Simulation summary

## BaSbSe2F (P-1), at 300 K
r2SCAN+rVV10 results
cubic anharmonicity of the forces at classical thermal amplitudes as a percentage of the harmonic term: 23
percentage contribution of four-phonon processes to the scattering of heat-carrying phonons: 16
coherence contribution to lattice thermal conductivity in percent: 13

## bismuth selenide (P21/m, no. 11), temperature: 300 K
r2SCAN+rVV10 results
cubic anharmonicity of the forces at classical thermal amplitudes as a percentage of the harmonic term: 20
percentage contribution of four-phonon processes to the scattering of heat-carrying phonons: 8
coherence contribution to lattice thermal conductivity in percent: 13

## SnTi2 (P63/mmc, no. 194), temperature: 300 K
r²SCAN results
cubic anharmonicity of the forces at classical thermal amplitudes as a percentage of the harmonic term: 14
percentage contribution of four-phonon processes to the scattering of heat-carrying phonons: 7
coherence contribution to lattice thermal conductivity in percent: 1

## Cr2Sr3Ge3O12 (Ia-3d, no. 230), temperature: 300 K
r2SCAN+U results
cubic anharmonicity of the forces at classical thermal amplitudes as a percentage of the harmonic term: 15
percentage contribution of four-phonon processes to the scattering of heat-carrying phonons: 3
coherence contribution to lattice thermal conductivity in percent: 11

## HgLiPO4 (P-421m, no. 113), temperature: 600 K
r2SCAN+rVV10 results
cubic anharmonicity of the forces at classical thermal amplitudes as a percentage of the harmonic term: 21
percentage contribution of four-phonon processes to the scattering of heat-carrying phonons: 26
coherence contribution to lattice thermal conductivity in percent: 23

## stannite-type FeCu2GeSe4, temperature: 300 K
r²SCAN results
cubic anharmonicity of the forces at classical thermal amplitudes as a percentage of the harmonic term: 22
percentage contribution of four-phonon processes to the scattering of heat-carrying phonons: 14
coherence contribution to lattice thermal conductivity in percent: 2

## AgAsSeO6 (P312, no. 149), temperature: 600 K
r²SCAN results
cubic anharmonicity of the forces at classical thermal amplitudes as a percentage of the harmonic term: 16
percentage contribution of four-phonon processes to the scattering of heat-carrying phonons: 16
coherence contribution to lattice thermal conductivity in percent: 12

## Al2SrC2 (P-3m1, no. 164), temperature: 600 K
r²SCAN results
cubic anharmonicity of the forces at classical thermal amplitudes as a percentage of the harmonic term: 20
percentage contribution of four-phonon processes to the scattering of heat-carrying phonons: 7
coherence contribution to lattice thermal conductivity in percent: 2

## CrYGeO5 (Pbam, no. 55), temperature: 600 K
r2SCAN+U results
cubic anharmonicity of the forces at classical thermal amplitudes as a percentage of the harmonic term: 19
percentage contribution of four-phonon processes to the scattering of heat-carrying phonons: 9
coherence contribution to lattice thermal conductivity in percent: 21

## CsSbP2O8 (P-3, no. 147), temperature: 300 K
r²SCAN results
cubic anharmonicity of the forces at classical thermal amplitudes as a percentage of the harmonic term: 13
percentage contribution of four-phonon processes to the scattering of heat-carrying phonons: 17
coherence contribution to lattice thermal conductivity in percent: 7

## SnHgCu2Te2Se2 (C2, no. 5), temperature: 300 K
r2SCAN+rVV10 results
cubic anharmonicity of the forces at classical thermal amplitudes as a percentage of the harmonic term: 24
percentage contribution of four-phonon processes to the scattering of heat-carrying phonons: 25
coherence contribution to lattice thermal conductivity in percent: 4

## Ca2Ge (Pnma), at 300 K
r²SCAN results
cubic anharmonicity of the forces at classical thermal amplitudes as a percentage of the harmonic term: 18
percentage contribution of four-phonon processes to the scattering of heat-carrying phonons: 8
coherence contribution to lattice thermal conductivity in percent: 11

## ZnMgSe2 (P-4m2, no. 115), temperature: 600 K
r2SCAN+rVV10 results
cubic anharmonicity of the forces at classical thermal amplitudes as a percentage of the harmonic term: 29
percentage contribution of four-phonon processes to the scattering of heat-carrying phonons: 29
coherence contribution to lattice thermal conductivity in percent: 2

## Y3ONTe2 (Pnma), at 300 K
r²SCAN results
cubic anharmonicity of the forces at classical thermal amplitudes as a percentage of the harmonic term: 15
percentage contribution of four-phonon processes to the scattering of heat-carrying phonons: 7
coherence contribution to lattice thermal conductivity in percent: 6

## V3OF5 (C2/m, no. 12), temperature: 300 K
r2SCAN+U results
cubic anharmonicity of the forces at classical thermal amplitudes as a percentage of the harmonic term: 19
percentage contribution of four-phonon processes to the scattering of heat-carrying phonons: 9
coherence contribution to lattice thermal conductivity in percent: 6

## vasilite (Pd16S7), temperature: 300 K
r²SCAN results
cubic anharmonicity of the forces at classical thermal amplitudes as a percentage of the harmonic term: 23
percentage contribution of four-phonon processes to the scattering of heat-carrying phonons: 14
coherence contribution to lattice thermal conductivity in percent: 26